DFT results

MoNb2Se4Te2 (No. 156) | DFT-LDA | density of states within about 0.4 eV of the Fermi energy 0.673 states/eV per atom
OsFe2ZrB2 (No. 65) | PBEsol+SOC | magnetic moment 0.36 μB per atom
TaRh2Zn (I4/mmm), Hg substituting for Zn, 1 in 8 | HSE | density of states within about 0.4 eV of the Fermi energy 0.254 states/eV per atom
BeCs4P2 (No. 166), (10-10) face, 5.2 Å thick | PET-MAD-S 1.6 (machine-learned potential) | specific surface energy 0.23 J m⁻²